[hybrid DFT (HSE06)] cubic K3ReH6 in No. 225, (110) face, 9.0-Å-thick slab (remark: doubtful): ionization energy = 2.2 eV
[HSE06+D3(BJ)] trigonal HfPtS2Se2 in No. 156, neutral S-on-Se antisite (next to 3 Hf), supercell size: 24 atoms: calculated largest energy gap near the Fermi level = 0.980 eV, calculated occupied-unoccupied gap = 0.980 eV
[hybrid DFT (HSE06)] hexagonal Ti4N2PSb in No. 187, P-site Se, on 1 of 4 sublattice sites: N(E) within ~0.4 eV of EF = 0.387 states/eV per atom
[MACE-MPA-0 (machine-learned potential)] rhombohedral Ga8PAs7 in No. 146, Ga-site Ge (site 2 of 4), on 1 of 16 sublattice sites: ΔE_sub = 0.4 eV